* baddeleyite-type hafnium oxide, pair made of a F-on-O substitution and an In-on-Hf substitution, charge -1, spin 1/2, on the O site with 3 Hf at a mean 2.08 Å, about C1 symmetry, nucleus: O with 3 Hf at 2.10 to 2.16 Å and 1 In at 2.33 Å, 2.33 Å from the atom with the most spin: PBEsol on HSE06 geometries (remark: this charge is never the stable one) Fermi contact hyperfine coupling a_iso of ¹⁷O -95.5 MHz, ¹⁷O dipolar hyperfine coupling T (A∥ = a_iso + 2T) -5.74 MHz, nuclear quadrupole coupling constant of ¹⁷O -0.66 MHz, Voronoi atomic spin population ρ 0.067 electrons
* α-alumina in R-3c, pair made of a Ca-on-Al substitution and a Zr-on-Al substitution, charge +2, spin 1, about C1 symmetry, nucleus: O with 4 Al at 1.87 to 2.19 Å and 1 O at 2.14 Å, with the most spin, mean of 2 alike: r2SCAN on HSE06 geometries (remark: in a test radical the isotropic part was over 25% off the all-electron value) Fermi contact hyperfine coupling a_iso of ¹⁷O -38.5 MHz, ¹⁷O dipolar hyperfine coupling T (A∥ = a_iso + 2T) -37.0 MHz